Simulation summary

1. hydroxylated m-HfO₂(1̄11) with terminal and bridging OH coverages of 2.3 and 2.3 nm⁻², Hf atom (in Cl2Hf; bonded to 2 Cl, and to 2 O of the surface) of the adsorbed product of the step O-H* + O-HfCl3* → (O)2HfCl2* + HCl (earlier: HfCl4 binds at O-H and loses Cl as HCl), coverage 0.76 per nm²: PBEsol ΔSCF on r2SCAN+rVV10 geometries (remark: not checked against measurements; the product may have lower forms; less sure for a transition metal in a compound) XPS chemical shift of Hf 4f7/2 vs. Hf bonded to 4 Cl in HfCl₄(g) -2.51 eV
2. SiO₂(101) (α-cristobalite, single SiOH: 4.9 nm⁻²), Hf atom (in C2H7HfO2; bonded to H and 2 O, and to 2 O of the surface) of the adsorbed product of the step O-Hf(OMe)3* → O-HfH(OMe)2* + H2C=O (earlier: Hf(OMe)4 monomer binds at O-H and loses OMe as MeOH), coverage 0.61 per nm²: PBEsol ΔSCF on r2SCAN+rVV10 geometries (remark: not checked against measurements; the product may have lower forms; less sure for a transition metal in a compound) core-level Hf 4f7/2 binding-energy shift (relative to Hf bonded to 4 O in gaseous Hf(OMe)4) 0.78 eV